crystal & system & theory & remark & Arrhenius activation energy of the reaction from the adsorbed state (250 °C) [eV] & log10 of the rate constant of the reaction from the adsorbed state in s⁻¹ (250 °C) & log10 of the reverse rate constant in s⁻¹ (250 °C) & log10 of the reaction probability per collision (250 °C) \\
\hline
non-crystalline SiO$_2$ with 4.1 surface OH groups per square nanometer & reaction butanal → C4H8O* (in which the surface's O-Si bond parts), supercell area 1.45 nm², p$_{gas}$ = 10 Pa & transition-state theory on rev-vdW-DF2//r2SCAN+rVV10 & this method missed its lab check on sticking probabilities; one patch of a glass that a learned potential made; the slab has a lower form; with estimated vibrations & 1.89 & -6.2 & -7.3 & -14.3 \\